DFT results

r2SCAN run on ZnSc3N (Imma), anion: N finished: hydrolysis reaction energy ΔE for NH3 generation = -3.47 eV per H₂O